Simulation summary

When a bilayer of boron phosphide on MoSSe (Se-Mo-S from the bottom) midway between AbA Bc and AbA Ca stacking (sites lettered from the bottom, anions in capitals, strained to a common lattice) is calculated with rev-vdW-DF2 in Quantum ESPRESSO on VASP's geometries (remark: not checked against measurements; sensitive to the choice of valence shells), the energy relative to AbA Bc stacking is 25.92 meV per unit cell.